Computed values

Calculations on the ligand transfer F* + SiCl4 → Cl* + SiFCl3, which hands Cl to a top Hf atom (originally bonded to 6 F; already with 2 Cl in place of as many F) on HfF₄ surface with (100) orientation (surface unit cell of 1.52 nm²) with r2SCAN+rVV10 (remark: other bonds change too) yield a length of the newly formed Cl-Hf bond in the product of 2.37 Å.